Simulation summary

compound & space group & case & theory & remark & result \\
\hline
Ta2Si (ditantalum silicide) & I4/mcm & single Ta self-diffusion hop by the vacancy mechanism, migration path of 3.26 Å, initial-to-final site vector (0.5, 0.17, 0) in crystal coordinates & RPBE & not checked against measurements & energy barrier 4.25 eV \\
wurtzite-structure AlN with an overall cation-site In fraction of 16.7% and the dopants filling adjacent cation layers along c in turn & - & no applied stress or strain, modeled with an Al40In8N48 cell & HSE06 & - & static permittivity perpendicular to c (at fixed strain) 8.39; static permittivity along c (at fixed strain) 9.48 \\
perovskite-phase SrHfO3 with 1 aluminum substituted for hafnium and 1 hydrogen interstitial for every 8 formula units & - & most favorable arrangement found, P1 symmetry, no external stress & HSE06 on r2SCAN+rVV10 geometries & not checked against measurements & computed band gap 5.73 eV \\
cubic aluminum phosphide & - & Si interstitial defect, defects of charge +2, ignoring scattering from mobile carriers & HSE06 (partly with r2SCAN force constants) + T-matrix and Boltzmann transport & the same calculation in r2SCAN missed its lab check on dopants that give free carriers; the defect's scattering is probably a little low; rough, as an atom is too loosely held to be harmonic & threshold defect concentration (lowering the lattice thermal conductivity at 300 K by 10%) 3.2e+18 cm⁻³; threshold defect concentration (lowering the lattice thermal conductivity at 300 K by 50%) 5.1e+19 cm⁻³ \\